Formula, Space group, System, expt., Functional, Calculated bandgap energy [eV]
hexagonal diamond Sn, P63/mmc, "(10-11) surface, 8.8 Å film, hydrogen-capped", "bulk Sn (α, Fd-3m): band gap 0.0 eV (0 K)", DFT (r2SCAN), 0.90
BeZnO2 (110), No. 122, slab thickness = 9.0 Å, -, DFT (LDA), 2.73